Simulation summary

When a 2D slab of SnGeCr$_2$Te$_6$ is calculated with PBE+U (remark: doubtful: it includes the strain energy of another functional's geometry), the ΔE$_{mix}$ vs. isostructural 2D GeCrTe$_3$ and 2D SnCrTe$_3$ is 6.392 meV atom⁻¹.